{"compound": "CHNH2 adsorbed at the (011) face of PtSi with Si termination (axis convention b < a < c)", "method": "RPBE//rev-vdW-DF2", "remark": "the same calculation in rev-vdW-DF2 missed its lab check", "formation energy (against CH4(g), NH3(g) and H2(g)) [eV]": 1.57}
{"compound": "fluorosilicate glass (SiOF) with 7 atomic percent fluorine (model composition Si36F8O68)", "system": "reaction Si-O + HCl → Si-Cl + H-O of one molecule with one Si-O bond, at one 1.62 Å bond picked as typical, with the attacked Si bonded to 4 O, and the leaving O to 2 Si at an angle of 142° to the bond", "method": "r2SCAN+rVV10", "remark": "this method missed its lab check on reaction energies; the glass is a bond-switching model", "reaction energy (from the free gas and the empty glass, negative if favourable) [eV]": 0.98}
{"compound": "H diffusion in bulk Ru", "method": "RPBE", "remark": "the same calculation in r2SCAN missed its lab check", "energy of the substitutional H above the most stable state of H there [eV]": 2.27, "energy of the interstitial H above the most stable state of H there [eV]": 0.00}
{"compound": "a-InGaZnO4 at a low density of 5.24 g/cm³", "system": "H atom (of a hydroxyl; nearest O at 0.977 and 2.00 Å; its O has Ga at 1.88 Å (which has 4 O), In at 2.17 Å (5 O)) at interstitial H (charge +1; as a hydroxyl; nearest metals Ga at 2.3 Å, Zn at 2.5 Å, In at 2.6 Å, Ga at 2.8 Å and Zn at 3.4 Å)", "method": "r2SCAN meta-GGA", "remark": "such values missed their lab check, which had only other elements; a learned potential made the glass; includes a lasting rearrangement of the glass", "quadrupole coupling C_Q of ²H [MHz]": 0.260, "field-gradient asymmetry η": 0.10}